Calculated properties

According to CCSD(T)//ωB97X-D3(BJ), the reaction SiH2(thf)(g) + e⁻ → SiH(thf)⁻(g, loosely bound fragments) + H(g) (thf: tetrahydrofuran) (remark: not checked against measurements) has a thermochemical threshold at 0 K of 2.63 eV.

According to r2SCAN ΔSCF on r2SCAN+rVV10 geometries, a surface Al atom (bonded to 3 O, and to Cl of the adsorbate; 0.3 Å above the adsorbate-free surface's top heavy atom; one of 3 alike) beside intact adsorbed TaCl5 on bare alpha-Al2O3 (0001) (surface coverage 0.73 nm⁻²) (remark: its lab check passed, but had no case like this; its calibration, in a metal, may not carry over) has an Al 2p3/2 binding energy (referenced to the vacuum level of the adsorbate-free surface, calibrated to one measured line) of 78.92 eV.

According to rev-vdW-DF2, Ti(C6H6) adsorbed on TiN(100) exposing both N and Ti atoms has a net Bader charge of the adsorbate of 0.38 e, a ΔWF on adsorption, 1.07 nm² per adsorbate of 0.12 eV and a harmonic ν_max of the adsorbate of 3123 cm⁻¹.

According to LAK on r2SCAN geometries, an O atom (neighbours Ga at 2.00 Å (which has 4 O), Ga at 2.01 Å (5 O), In at 2.18 Å (4 O), In at 2.24 Å (4 O); 3.16 Å from the defect) at an O vacancy (charge +1; the missing O was bonded to 2 In and 2 Zn; nearest metals In at 2.2 Å, Zn at 2.4 Å, In at 2.5 Å, Zn at 2.6 Å and Ga at 3.7 Å) in amorphous InGaZnO4 with a low mass density of 5.24 g cm⁻³ (remark: not checked against measurements; a learned potential made the glass; this form is never the stable one in HSE06) has a one-third of the trace of the ¹⁷O hyperfine tensor of -137 MHz, a principal value of A(¹⁷O) with the smallest magnitude of -117 MHz, an intermediate-magnitude ¹⁷O A-tensor principal component of -117 MHz and an oxygen-17 principal hyperfine parameter A of largest magnitude of -177 MHz.

According to r2SCAN+rVV10, the reaction Si-O + H2O → Si-OH + H-O of one molecule with one Si-O bond in CaMgSi2O6 with an amorphous structure (for cleavage of one typical Si–O bond of length 1.59 Å, Si center bound to 4 O, departing O bound to 1 Si and 2 Ca, angles at O of 129° and 130° to the bond) (remark: this method missed its lab check on reaction energies; a learned potential made the glass; other bonds change too; the search is unsure in glasses with a metal; the attacked bond doesn't fully break) has a net reaction energy E_rxn (reference: molecule in vacuum and empty glass matrix, negative values favorable) of 0.32 eV.

According to r2SCAN meta-GGA, a self-supporting film (orientation (100), thickness 1.1 nm) of cobalt monosilicide (CoSi) (space group P213, cubic) (20 atomic planes, top and bottom Co/Si-terminated and truncated 0.87 Å above the next Co/Si plane, ordered H adatoms on the top face at a coverage of 5.2 nm⁻², 300 K, in-plane transport along the better-conducting <100> axis) (remark: not checked against measurements; magnetic here, unlike the bulk, perhaps spuriously; functionals differ widely on its moments) has a ballistic-limit G/W of 3.00 G₀/nm, an area-normalized ballistic conductance of 0.212 ×10¹⁵ S/m², a ratio of ballistic conductance per cross-sectional area to that of the bulk of 3.23, a σ/σ_bulk in the constant relaxation time approximation with τ = τ_bulk of 4.43, a ratio of majority-spin to total ballistic conductance of 72 % and a G_bal/G_bal,clean along the same crystal direction of 0.837.

At the r2SCAN+rVV10 level, (cyclopentadienyl)tris(dimethylamido)hafnium adsorbed on a full inhibitor layer of ethanol (bound by EtOH → C2H5O* + ½ H2; 6.7 per nm²), less one molecule per cell, on clean tungsten (110) surface (1.48 nm² surface unit cell) (remark: not checked against measurements; the reference layer relaxed to a lower form) shows an adsorption energy for molecular (undissociated) adsorption, negative if favourable of -0.80 eV.

According to scalar-relativistic r2SCAN, the isolated neutral Kr–Lu diatomic system (lowest-energy state found, separate α and β spatial orbitals) has a net number of unpaired electrons at 0.8 Å of 1, a net number of unpaired electrons at 0.9 Å of 1, a net number of unpaired electrons at 1 Å of 1, a net number of unpaired electrons at 1.1 Å of 1, a net number of unpaired electrons at 1.2 Å of 3 and a net number of unpaired electrons at 1.3 Å of 1.